{"formula": "native oxide of tungsten, modeled as amorphous WO3 with 4.1 OH per nm²", "case": "reaction C2H5O* → C2H4 + O* + H* at a full inhibitor layer of ethanol (bound by EtOH + OH* → C2H5O* + H2O; 3.4 per nm²), 1.46 nm² supercell", "xc": "transition-state theory on rev-vdW-DF2//r²SCAN+rVV10", "remark": "r2SCAN+rVV10 missed its lab check on layers' densities and losses; a lower path may exist; may be too low, as electrons probably enter the slab's coarsely sampled conduction band; one patch of a glass that a learned potential made; with estimated vibrations", "250 °C rate constant in the forward direction, as log10(k/s⁻¹)": -1.4}